Q: What does DFT-PBEsol give for the (010) surface of Ga5AlP6 (Cm) (17.3 Å film)?
A: The computed minimum direct band gap is 1.457 eV.

Task: estimate the DFT (LDA) result for a thin (112̄0)-oriented layer of cadmium sulfide (CdS) (around 8 Å in thickness).
Answer: computed minimum direct band gap 1.652 eV